1. monoclinic HfO2, S incorporated on the O sublattice paired with Ca incorporated on the Hf sublattice, charge +2, on the O site with 3 Hf at 2.04 to 2.14 Å, atom: S with 2 O at 1.65 to 1.67 Å, 4 Hf at 2.46 to 3.24 Å and 1 Ca at 2.82 Å, part of the defect: r²SCAN ΔSCF (remark: such values missed their lab check, which had only other elements) S 2p binding energy minus that of sulfur substituting for oxygen in charge state 0 5.01 eV, initial-state contribution to the S 2p core-level shift relative to substitutional S on the O site in charge state 0 4.80 eV, final-state component of the S 2p CLS (vs. S_O with q = 0) 0.21 eV
2. zinc-blende ZnS (F-43m), Sc incorporated on the Zn sublattice, charge +1, atom: S with 3 Zn at 2.38 Å and 1 Sc at 2.44 Å, 2.4 Å from the defect: r²SCAN ΔSCF (remark: such values missed their lab check, which had only other elements) change in sulfur 2p binding energy from its perfect-crystal value 0.48 eV, S 2p initial-state CLS vs. defect-free bulk 0.46 eV, final-state relaxation contribution to the S 2p BE shift from the perfect-lattice value 0.02 eV